{"compound": "trigonal Al5 N6 Sc1", "space_group": "No. 156", "system": "neutral Al vacancy (VAl) (site 3 of 5), 48-atom simulation cell", "method": "r2SCAN", "total spin magnetic moment of the cell [μB]": 3, "largest single-site spin moment (m_max) [μB]": 0.611}
{"compound": "HfO2", "space_group": "Pca21", "system": "H substituting for O (4-fold site), 1 in 16", "method": "PBEsol", "total spin magnetic moment of the cell [μB]": 1, "largest single-site spin moment (m_max) [μB]": 0.088}
{"compound": "orthorhombic Br4 Li2 Mn1", "space_group": "No. 65", "system": "Pt on the Li site (PtLi), site fraction 1/8", "method": "mTASK", "total spin magnetic moment of the cell [μB]": 21, "largest single-site spin moment (m_max) [μB]": 4.678}
{"compound": "CaTi2O4-type MgCr2O4", "system": "neutral O vacancy (VO) (next to 4 Cr), 42-atom simulation cell", "method": "MS-B86bl", "remark": "not the ground state", "total spin magnetic moment of the cell [μB]": 36, "largest single-site spin moment (m_max) [μB]": 2.864}
{"compound": "rhombohedral B2 Eu3 O6", "space_group": "No. 167", "system": "neutral O vacancy (VO), 44-atom simulation cell", "method": "r2SCAN", "total spin magnetic moment of the cell [μB]": 84, "largest single-site spin moment (m_max) [μB]": 6.580}
{"compound": "monoclinic Br4 F2 Os1 Rb2", "space_group": "No. 12", "system": "S on the F site (SF), site fraction 1/8", "method": "PBEsol", "total spin magnetic moment of the cell [μB]": 7, "largest single-site spin moment (m_max) [μB]": 1.062}
{"compound": "tetragonal O2 Si1", "space_group": "No. 122", "system": "Cd on the Si site (CdSi), site fraction 1/16", "method": "PBEsol+SOC", "total spin magnetic moment of the cell [μB]": 1.998, "largest single-site spin moment (m_max) [μB]": 0.295, "magnitude of the largest atomic orbital magnetic moment [μB]": 0.023}
{"compound": "palmierite-type Sr3V2O8", "system": "Mg on the vanadium site (Mg_V), site fraction 1/4", "method": "r2SCAN", "total spin magnetic moment of the cell [μB]": 3, "largest single-site spin moment (m_max) [μB]": 0.734}
{"compound": "gamma-WO3", "system": "Sc on the W site (ScW) (site 1 of 2), site fraction 1/8", "method": "HSE06", "remark": "doubtful", "total spin magnetic moment of the cell [μB]": 1}
{"compound": "monoclinic Au1 Mn1 O3", "space_group": "No. 11", "system": "neutral O vacancy (VO) (next to 1 Au and 2 Mn), 30-atom simulation cell", "method": "vdW-DF-cx", "remark": "not the ground state; doubtful: the moment doesn't fit the electron count, so bands are partly filled on this k-mesh", "total spin magnetic moment of the cell [μB]": 23.5, "largest single-site spin moment (m_max) [μB]": 3.710}
{"compound": "trigonal Ge", "space_group": "No. 164", "system": "substitutional Ta atom (TaGe), site fraction 1/36", "method": "r2SCAN", "total spin magnetic moment of the cell [μB]": 1, "largest single-site spin moment (m_max) [μB]": 0.576}
{"compound": "orthorhombic O4 Pb3", "space_group": "No. 55", "system": "Bi on the Pb site (BiPb) (site 1 of 2), site fraction 1/12", "method": "r2SCAN", "total spin magnetic moment of the cell [μB]": 1, "largest single-site spin moment (m_max) [μB]": 0.166}